First-principles data

- Al₃InSc₂N₆ in #25, Zn incorporated on the Al sublattice (Zn_Al) (site 3 of 3), 1 in 12: HSE theoretical largest gap near EF 1.546 eV, theoretical E_LUMO − E_HOMO 0.420 eV, total spin magnetic moment of the cell 1 μB, maximum local spin moment 0.194 μB